DFT results

AlSi2C2N in Cmc21; a fit to the RPA's screening (on r2SCAN's bands); screening wavenumber 1.42 Å⁻¹